Simulation summary

Within LAK, HgZnSe2 [P3m1, #156] is found to have a V/N of 27 Å^3/atom.
Within MACE-MPA-0 (machine-learned potential), WMoN2 [Imm2, #44] is found to have a V/N of 10 Å^3/atom.